Calculated properties

copper tungsten sulfide, nanosheet, isotropic in-plane strain of +1%
functional: GLLB-SC
calculated band gap: 2.52 eV

Mo2S3Se, sheet
functional: PBE
remark: doubtful
electron affinity: 3.79 eV

Cd1 Mg3 O6 Zn2 [Cm, No. 8], -2% biaxial strain parallel to (001)
functional: PBEsol
energy relative to the unstrained cell: 4.780 meV/atom
mean in-plane stress, positive in tension: -3.022 GPa

tetragonal barium titanate, (110) biaxial strain, ε<sub>∥</sub> = +2.4%, ε<sub>⊥</sub> = 0
functional: GW (G0W0@PBEsol)
calculated smallest direct gap: 3.890 eV
expt.: unstrained BaTiO3 (tetragonal, P4mm): smallest direct gap 3.05 eV (single crystal, 298 K, from k^2 extrapolation, optical absorption edge)

gallium antimonate [P3<sub>1</sub>21, No. 152]
functional: PBE
volume: 16.5 Å³/atom

MoAsI [Pnma], +0.5% biaxial strain in the (001) plane
functional: PBE+D3(BJ)
lattice constant a: 6.352 Å
lattice constant b: 3.431 Å
lattice constant c: 12.29 Å
density: 7.383 g/cm³
mean distance to the nearest neighbour: 2.622 Å
shortest distance from As to its first shell of neighbours: 2.583 Å

Al3 As2 P1 [P3m1, No. 156], -2.4% biaxial strain parallel to (0001)
functional: PET-OMAD-S (machine-learned potential)
energy relative to the unstrained cell: 13.03 meV/atom
mean in-plane stress, positive in tension: -4.084 GPa

Hf3Zr2N5 [I4/mmm], +2.25% shear strain between [100] and [001]
functional: PBEsol
density of states within about 0.2 eV of the Fermi level: 0.308 states/eV per atom
energy relative to the unstrained cell: 2.228 meV/atom
shear stress: 2.779 GPa